Computed values

At the rev-vdW-DF2 level, the reaction Ir(MeCp)(cod)* + H* → Ir(cod)* + MeCpH* on Ir(211) (MeCpH: 1-methylcyclopentadiene, cod: 1,5-cyclooctadiene) (remark: a much lower path may exist) shows an Ir–C distance in the transition state, breaking bond of 2.27 angstrom, a d$_{TS}$(C-H), forming bond of 1.32 angstrom, an imaginary frequency of the transition state (magnitude, rigid slab) of 505 1/cm, a q$_{Bader}$(ads) at the TS of 0.13 e and a ZPE correction to E$_a$,fwd of -0.05 eV. According to rev-vdW-DF2, the reaction IrCp(CO)* → Ir(Cp)* + CO* on Al/Ir-terminated IrAl(110) has an Ir–C distance in the transition state, breaking bond of 2.65 angstrom, an imaginary frequency of the transition state (magnitude, rigid slab) of 65 1/cm, a q$_{Bader}$(ads) at the TS of -0.93 e and a ZPE correction to E$_a$,fwd of 0.00 eV.